Computed values

bare WC(0001), ending in W versus amorphous SiO2 with 4.1 OH per nm², initial uptake of bis(cyclopentadienyl)ruthenium with no inhibitor, precursor at 10 Pa / transition-state theory on optB88-vdW//r2SCAN+rVV10 (no better than guessing on published processes) (remark: r2SCAN+rVV10 missed its lab check on sticking probabilities; first steps on ideal surfaces, not a film's selectivity; one patch of a glass that a learned potential made; the slab has a lower form; this approach missed its lab check on selectivity; uptake on WC(0001) may be too high) / base-10 logarithm of the WC(0001)-to-SiO2 uptake rate ratio at 150 °C: 14.4 / base-10 logarithm of the WC(0001)-to-SiO2 uptake rate ratio at 250 °C: 11.6 / base-10 logarithm of the WC(0001)-to-SiO2 uptake rate ratio at 350 °C: 9.7